Simulation summary

Q: What does ωB97X-D3(BJ) give for the exit-channel complex of the gas-phase silylation V(N(CH₃)₂)4 + SiH₄ ⟶ V(N(CH₃)₂)3(SiH₃) + HN(CH₃)₂ (calculated as a doublet)?
A: The V-N bond length (bond that breaks during the reaction) is 2.37 angstrom, the vanadium-nitrogen bond order from Mayer analysis for the bond that the reaction breaks is 0.28, the H-Si bond length (bond that breaks during the reaction) is 3.11 angstrom, the hydrogen-silicon bond order from Mayer analysis for the bond that the reaction breaks is 0.00, the V–Si distance (bond formed in the reaction) is 2.48 angstrom and the V-Si Mayer bond order (bond formed by the reaction) is 0.87.